Q: What does SevenNet-0 (machine-learned potential) give for ordered In0.25Ga0.25Al0.5N in P3m1 (+2% equibiaxial strain in (11-20))?
A: The total energy per atom referenced to zero strain is 9.947 meV/atom and the avg. in-plane stress (+ = tension) is 6.466 GPa.

Task: estimate the DFT (LDA) result for RuGe in Pm-3m (+2.4% uniaxial strain along [001], other dimensions held) (remark: doubtful).
Answer: total energy per atom referenced to zero strain 10.06 meV/atom